Computed values

Task: estimate the r²SCAN result for Zn-decorated Σ5 (310)[001] symmetric tilt GB in face-centred cubic Cu (Cu-site substitution, solute areal density 1.24 nm⁻²).
Answer: minimum Zn-Cu internuclear distance 2.58 Å, Bader charge on the zinc solute 0.35 e and additional expansion perpendicular to the boundary plane vs. the clean boundary 0.02 Å